Calculated properties

crystal & space group & system & functional & result & experiment \\
\hline
tetragonal ordered YSc$_{0.5}$Al$_{0.5}$N$_2$ & P4mm & - & PET-OMAD-S (machine-learned potential) & formation energy -1.62 eV per atom & - \\
trigonal ordered Mg$_{0.5}$Zn$_{0.5}$O & P3m1 & +2% [0001] uniaxial strain & DFT-PBE & E(ε) − E(0) 1.659 meV atom⁻¹; σ (uniaxial, tension positive) 2.168 GPa & - \\
AlN & F-43m & - & DFT (LDA) & incompressibility 203 GPa & AlN (P63mc): bulk modulus = 201 GPa \\
rhombohedral GeMgSSe & R3m & - & DFT-PBEsol & calculated lowest direct band-gap energy E$_{dir}$ 1.080 eV & - \\
tetragonal AlCoNbNi & P4mm & - & DFT-PBE & volumetric mass density 7.581 g/cm3; ⟨d$_{NN}$⟩ 2.515 Å; lattice parameter along the a axis 2.785 Å; lattice constant c 6.706 Å; mean bond length between the Nb site and its 14 nearest neighbours 2.823 Å & - \\
GaBNP & P-6m2 & +2.4% biaxial strain in the (0001) plane & PBE+D4 & volume per atom 15.2 Å3/atom & - \\
MnP-type nickel monosilicide & Pnma & - & DFT-PBEsol & density of states N(E) averaged over approximately E$_F$ ± 0.2 eV 0.288 states/eV per atom & - \\
rhombohedral ordered In$_{0.4}$Al$_{0.6}$N & R3m & constrained to the Ga$_2$Al$_3$N$_5$ lattice & DFT-PBEsol & ⟨d$_{NN}$⟩ 1.850 Å; mean bond length between the In site and its 4 nearest neighbours 2.022 Å & - \\
Li2GaAlO4 & C2/m & +1% biaxial strain in the (001) plane & DFT-PBE & volume per atom 8.8 Å3/atom & - \\
trigonal S$_3$SeSnTi & P3m1 & +1.6% isotropic strain within the (0001) plane & MACE-MPA-0+D3(BJ) (machine-learned potential) & volume per atom 22.1 Å3/atom & - \\
berlinite AlPO4 & P3121 & - & DFT-PBE & formation energy -2.62 eV per atom & formation enthalpy = -1734 kJ/mol, or -2.995 eV/atom (hexagonal, 298.15 K) \\
Ba2AlTaO6 & P4/mmm & on the lattice of Ba2FeTaO6 & DFT-PBE & calculated E$_{gap}$ 1.11 eV & - \\